According to r2SCANh, vulcanite CuTe in Pmmn has a Debye temperature of 163 K.